Computed values

* amorphous indium gallium zinc oxide with an atomic ratio of In:Ga:Zn = 1:1:4, metal with the most spin at an O vacancy holding one H (charge 0; with one electron trapped on metals): HSE06 on r2SCAN geometries (remark: not checked against measurements; a learned potential made the glass; this method's Ga and In couplings were 30 to 70% too small in two measured radicals; the isotropic part lacks core polarization; such forms are almost never the stable ones; some sites may ionize in a larger cell; some sites have a separate and much higher structure than the next lower charge's) maximum ⁶⁹Ga A_iso over 5 sites where that is Ga 2829 MHz, 1σ scatter of the ⁶⁹Ga Fermi contact term A_iso across 5 sites where that is Ga 592 MHz
* initially bare Cu(111), after adding 9.1 Cl per nm², one impact of a neutral 35 eV Ar atom, incident along the normal, on a line that passes 0.84 Å from Cl 1.6 Å above the top and 0.17 Å from Cu 0.4 Å below the top, slab at 0 K: r2SCAN molecular dynamics (remark: one trajectory, not a mean) maximum E_recoil over all Cu atoms of the slab 9.10 eV, maximum E_recoil over all Cl atoms of the slab 12.80 eV
* wurtzite GaN with Zn on 16.7% of the cation sites and Zr on 16.7% of the cation sites, (0001) film at -2% biaxial strain, one quasi-random Ga32Zn8Zr8N48 cell, uniform polarization reversal through the layered hexagonal structure: r2SCAN+rVV10 (remark: this method missed its lab check; real films switch at far lower fields) forward-switching intrinsic E_c, from the steepest gradient of the energy–polarization path 37.9 MV/cm, homogeneous-switching coercive field from the path's steepest slope, backward 37.4 MV/cm
* cubic yttrium sesquioxide (Ia-3, cubic), vanadium on the Y site, Y site, CN = 6 (O), d_avg = 2.28 Å, M = 1 μB (q = +1), 2 μB (q = 0): r2SCAN generalised configuration coordinate offset ΔQ between the +1 and 0 charge states 1.52 amu^½ Å, largest atom displacement on changing charge state, +1/0 0.15 Å
* periclase (magnesium monoxide), B(Mg)-Sc(Mg), charge -1, spin 1/2, about Cs symmetry, nucleus: B with 1 O at 1.37 Å, 2 Mg at 2.33 Å and 1 Sc at 2.38 Å, part of the defect and with the most spin: HSE06 (remark: in a test radical the isotropic part was over 25% off the all-electron value) a_iso(¹¹B) 247 MHz, axial part b of the boron-11 hyperfine tensor (where A∥ = a + 2b) 37.2 MHz
* dissociation of adsorbed SiH2Cl2 into adsorbed SiHCl2 and adsorbed H on the Si-terminated (011) surface of PtSi (b < a < c setting) precovered with 15.8 Si per nm², cell cross-section 1.58 nm^2: harmonic transition-state theory on optB88-vdW//rev-vdW-DF2 (remark: the same calculation in rev-vdW-DF2 missed its lab check on clean surfaces' barriers; the surface itself rearranges; the layer rearranges into a higher form than its reference, and a lower one may exist; the layer rearranges into a lower form than its reference; an adsorbed state may be short-lived; the search may have missed a lower arrangement of the layer) log10 of the reverse reaction rate per site in s⁻¹ at unit coverages and 300 °C -4.4
* amorphous In-Zn-O with In:Zn = 1:1, Zn atom (bonded to 4 O; 2.49 Å from the defect) at interstitial H (charge +1; as a hydroxyl; nearest metals Zn at 2.5 Å, Zn at 2.5 Å, Zn at 2.5 Å, In at 2.7 Å and In at 2.8 Å): r2SCAN (remark: such values missed their lab check; a learned potential made the glass; includes a lasting rearrangement of the glass) ⁶⁷Zn C_Q 13.5 MHz, electric-field-gradient (EFG) asymmetry η 0.22
* wurtzite aluminium nitride, Ti(Al)-H(i), charge -1, spin 1/2, about Cs symmetry, nucleus: N with 3 Al at 1.85 to 1.86 Å and 1 Ti at 2.13 Å, 2.13 Å from the atom with the most spin: HSE06 isotropic ¹⁴N hfcc -2.22 MHz, dipolar hyperfine coupling T of ¹⁴N (A∥ = A_iso + 2T) 0.95 MHz, ¹⁴N NQCC -0.53 MHz, EFG asymmetry (V_xx − V_yy)/V_zz 0.69, integrated spin magnetization in the atom's Voronoi volume 0.025 electrons, PAW-sphere s spin population of the atom -0.001 electrons
* gaseous GeMeEt, name: ethyl(methyl)germanium: binary-encounter-Bethe (BEB) theory on G0W0 levels//ωB97X-D3(BJ) (remark: not checked against measurements) total electron-impact ionization cross section at 10 eV 0.498 Å², total electron-impact ionization cross section at 12 eV 1.31 Å², total electron-impact ionization cross section at 15 eV 2.85 Å², total electron-impact ionization cross section at 20 eV 6.12 Å², total electron-impact ionization cross section at 30 eV 10.4 Å², total electron-impact ionization cross section at 50 eV 13.4 Å²
* Si(100)-(2×1), with one H on each dimer atom, band of the C-H stretch of CH2 bonded to C and N (the 4th highest in wavenumber of 4 such; one mode per cell) at the reacting site after the step Si-H* + Hf(NEt2)4 → Si-Hf(NEt2)3* + HNEt2, 1.2 nm² cell: PBEsol (remark: not checked against measurements; the product may have lower forms; rough, from few k-points) IR band intensity per simulation cell (sum over both field directions parallel to the surface) 84 km/mol
* amorphous InGaZnO4 surface carrying 6.9 × 10¹⁴ OH/cm², band of the W-F stretch of F bonded to W (mixed with the bend of OH bonded to two Zn; the lower in wavenumber of 2 such; 2 modes per cell) at the reacting site after the step O-H* + WF6 → O-WF5* + HF, supercell cross-section 1.2 nm²: r2SCAN+rVV10 (remark: one small patch, and a learned potential made the glass; the product may have lower forms) avg. bond length (stretching bonds) 1.903 Å, longitudinal Cartesian force constant between the bonded atoms 18.6 eV/Å², participation of the named motion in the band 46 %
* rutile tin(IV) oxide (P4_2/mnm, tetragonal), Hg(Sn), charge 0, spin 1, about D2h symmetry, nucleus: Sn with 6 O at 2.06 to 2.07 Å, 5.73 Å from the atom with the most spin, mean of 8 alike: PBEsol on HSE06 geometries (remark: the isotropic part lacks core polarization) Fermi contact term of the ¹¹⁹Sn hyperfine interaction 3.73 MHz, anisotropic part (A∥ − a)/2 of the ¹¹⁹Sn hyperfine interaction -0.19 MHz
* Si–Si bond breaking by F⁻ attack on Si(SiH3)(OH)2-SiH3 in water (cluster model for Si), A-type (associative) path, +1 explicit H2O, 1 M etchant: r2SCAN-D4/SMD//B3LYP-D4 (remark: this method missed its lab check; with so few waters the separated reactants lie too high, so the etchant seems too reactive) relative free energy of the product complex (PC) at 25 °C, with the sum of the isolated reactants set to zero -116.0 kJ/mol
* surface reaction Ni(tmeda)Cl2(a) + B(a) → Ni(tmeda)Cl(a) + BCl(a) on a Ni(111) slab, tmeda: tetramethylethylenediamine: harmonic transition-state theory on RPBE//rev-vdW-DF2 (remark: the path may rise further; only an estimate, as no saddle converged) log10 k_fwd (s⁻¹ per site, unit coverages) at 200 °C 7.0, log10 k_fwd (s⁻¹ per site, unit coverages) at 300 °C 7.8, log10 k_fwd (s⁻¹ per site, unit coverages) at 400 °C 8.4, log10 of the reverse reaction rate per site in s⁻¹ at unit coverages and 300 °C -8.1
* a-SiO2 with an areal fluorine density of 4.1×10¹⁴ cm⁻², etch step (*O)SiF3 + Cl(g) → *O• + SiClF3(g) (Cl• breaking the last Si-O back bond, from the Si side; once the site has reacted with 1 HF), four-coordinate silicon site, initial bond distances 1.56, 1.56 and 1.57 Å to fluorine and 1.60 Å to oxygen, 1.45 nm² cell: RPBE//r2SCAN+rVV10 (remark: r2SCAN+rVV10 missed its lab check on barriers; one patch of a glass that a learned potential made; one site of one small amorphous model; semilocal DFT tends to lower or remove radicals' barriers; the surface is metastable, as it has a lower form; without the halogen atom's spin-orbit coupling) transition-state energy relative to the separated reactants 0.99 eV
* hydrolytic cleavage of the indium–phosphorus bond of the InP model compound In(OH)2(H2O)-PH2 by H3O⁺ in aqueous acid, 3 more waters included explicitly, 1 mol dm⁻³ etchant, proceeds by hydrolysis: DLPNO-CCSD(T)/CBS//B3LYP-D4 plus ωB97M-V/SMD solvation (remark: this method missed its lab check; the change with temperature is unreliable; the metal has fewer neighbors than in many solids, so may react far more easily than its film; the metal may hold too few waters; ωB97M-V's barriers on metals are below measured ones) per-bond log10 TST rate (rate in s⁻¹) for 1 M etchant at T = 80 °C -0.5, per-bond log10 TST rate (rate in s⁻¹) for 1 M etchant at T = 160 °C 2.1
* O diffusion along the Σ19 (116)[1-10] symmetric tilt grain boundary in bcc W: r2SCAN (remark: this method missed its lab check) energy difference between substitutional O and the most stable state of O there 0.96 eV, energy of interstitial O above the most favourable O configuration there 0.00 eV
* the reactant complex of the gas-phase ligand exchange WH3Cl2 + AlH3 → WH4Cl + AlH2Cl, doublet: ωB97X-D3(BJ) Al–Cl distance (bond formed in the reaction) 4.08 Å, MBO(Al–Cl) for the bond formed during the reaction 0.00
* layered perovskite Sr4Ti3O10 (Ruddlesden-Popper type) with Zr occupying 2 of the Ti sites in every 2 formula units, lowest-energy arrangement among those sampled, no residual stress, space group P21/c, a ≤ b on the ideal Ruddlesden-Popper lattice: r2SCAN+rVV10 (remark: not checked against measurements; the Ruddlesden-Popper cell can't hold tilts that may lower it) lattice parameter along the a axis 3.946 Å, b lattice parameter 3.946 Å, lattice parameter c 28.603 Å, cell volume per formula unit 222.68 Å³, mean bridging-anion bond angle between neighbouring octahedra 170.0 deg, max(abs(α − 90°), abs(β − 90°), abs(γ − 90°)) 0.1 deg
* a free-standing (0001) film of 6 cation layers cut from wurtzite (P63mc) GaN, 2×2 cell, with 4 × (Cl⁻ added on the positive face and H⁺ added on the negative face) per 35 Å² cell: r2SCAN+rVV10 (remark: not checked against measurements; the relaxation didn't fully converge) separation of cation layers 1 and 2 (layer 1 at the face with positive polarization charge) 2.601 Å, separation of cation layers 2 and 3 (layer 1 at the face with positive polarization charge) 2.605 Å, separation of cation layers 3 and 4 (layer 1 at the face with positive polarization charge) 2.606 Å, separation of cation layers 4 and 5 (layer 1 at the face with positive polarization charge) 2.607 Å, separation of cation layers 5 and 6 (layer 1 at the face with positive polarization charge) 2.614 Å
* GeO2 (amorphous), reaction Ge-O + HCl → Ge-Cl + H-O of one molecule with one Ge-O bond, arithmetic mean across 3 typical bonds: rev-vdW-DF2 on r2SCAN+rVV10 geometries (remark: the same calculation in r2SCAN+rVV10 missed its lab check on reaction energies; a learned potential made the glass; at some sites the attacked bond doesn't fully break) energy change on reaction, starting from the free gas and the gas-free glass (negative when favoured) 0.45 eV
* clean Ag(111), O atom (in ClMoO2; bonded to Mo, and to Ag of the surface) of the adsorbed product of the step MoO2Cl2 → MoO2Cl* + Cl*, adsorption density 0.87 nm⁻²: r2SCAN+rVV10 (remark: the product may have lower forms) d(O–Mo) 1.71 Å, O–Ag bond length to the surface 2.48 Å, z coordinate relative to the highest non-hydrogen atom of the slab without adsorbate 2.5 Å
* SiH4 on Ir(111) precovered with C5HF6O2 (hfac) at 1.9 per nm², 1.61 nm² cell, hfac: hexafluoroacetylacetonate: r2SCAN+rVV10//rev-vdW-DF2 (remark: the same calculation in rev-vdW-DF2 missed its lab check on clean surfaces; it may split as it lands) adsorption energy E_ads (negative = bound) -0.31 eV
* CNTi2 (I4_1/amd, tetragonal), Au(C), ordered alloy: RPBE on r2SCAN geometries (remark: not checked against measurements) defect formation energy of dissolved Au, carbon chemical potential from diamond, Au from its bulk 5.63 eV
* splitting of AlF2(H2O)-OAl(OH)2(H2O) (Al2O3 model cluster) at the Al–O bond by H2O2 (its O–O bond remaining unbroken) under aqueous conditions, extra explicit waters: 3, etchant: 1 M, path: new group binds to the metal first: ωB97M-V/C-PCM//B3LYP-D4 (remark: this method missed its lab check; the change with temperature is unreliable; the metal has fewer neighbors than in many solids, so may react far more easily than its film; the metal may hold too few waters; ωB97M-V's barriers on metals are below measured ones; forms with a further bridge, which can be much lower, were left out) per-bond log10 TST rate (rate in s⁻¹) for 1 M etchant at T = 80 °C 4.0
* Si-on-Hf substitutional defect near the amorphous HfO2/amorphous In3GaZn2O8 heterointerface, layer: amorphous HfO2, distance from interface 1: 2.5 Å, bonded atoms: 8 O: HSE06 (remark: one site in one model; a metastable level; involves a charge at which the stack's own anions bond to each other; this method missed its lab check) defect level (+2/+1) above E_V of a-In3GaZn2O8 1.42 eV, E_C − E_t (+2/+1, a-In3GaZn2O8) 0.84 eV, defect level (+2/+1) above E_V of a-HfO2 1.86 eV, E_C − E_t (+2/+1, a-HfO2) 3.70 eV
* amorphous Ru48Al12O40 (a-Ru48Al12O40), melt-and-quench structure, atoms held fixed: LDA + Kubo-Greenwood on PBEsol geometries (remark: the same calculation in r2SCAN missed its lab check on glasses; the true value may be far higher, owing to localization; its elements have begun to separate, so it may depend on the cell's size; a learned potential made the glass) electrical resistivity in the T → 0 limit 289 μΩ·cm
* β-gallium sesquioxide (C2/m, monoclinic), Zn(Ga)-v(O), charge -1, on the O site with 3 Ga at 1.84 to 1.94 Å and the Ga site with 6 O at 1.94 to 2.07 Å, atom: Ga with 3 O at 1.89 to 1.94 Å and 1 Ga at 2.49 Å, 1.6 Å from the defect: r2SCAN ΔSCF (remark: such values missed their lab check, which had only other elements) gallium 2p core-electron binding energy minus its value at the same site in the defect-free lattice -0.68 eV, Ga 2p core-level binding energy shift relative to the average over Ga sites in the perfect crystal -0.64 eV, initial-state term of ΔE_B(Ga 2p) (defective minus perfect crystal, same site) -0.22 eV, final-state contribution to the Ga 2p core-level shift relative to the same site in the perfect crystal -0.46 eV
* bare (0001) surface of α-Al2O3, reaction Al* + In(CH3)3(g) → [1 In in Al's place]* + Al(CH3)3(g) at a top Al atom (originally bonded to 3 O), 1.37 nm^2 surface supercell: rev-vdW-DF2//r2SCAN+rVV10 (remark: not checked against measurements) reaction energy of the conversion 3.16 eV
* gaseous TeMe(NEt2), name: (diethylamido)(methyl)tellurium: B2GP-PLYP-D3(BJ)//ωB97X-D3(BJ) (remark: not checked against measurements) vertical ionization energy 7.65 eV, AEA to a weakly bound anionic complex of fragments 0.28 eV, vertical photodetachment energy of the anion (loosely associated fragments) 2.00 eV
* IM2 in aqueous OH⁻/N(CH3)4⁺ cleavage of the Ge–Si bond of the SiGe model cluster Ge(SiH3)2(OH)–SiH3, 3 further explicit waters, etchant at 1 mol/L, its parts already together, associative path; at this point: with the bond broken and a new group on the center: ωB97M-V/SMD//B3LYP-D4 intrinsic atomic orbital (IAO) charge on the Ge center 0.81 e, charge of the departing Si atom in the intrinsic atomic orbital basis -0.29 e
* near-interface Ge dangling bond backed by three O, GeO2 on Ge(110), 2.0 angstroms inside the GeO2 (amorphous) from interface 2: TASK (remark: one site in one model; one charge is only metastable; the same calculation in HSE06 missed its lab check) +1/0 trap level above the germanium valence band edge -0.35 eV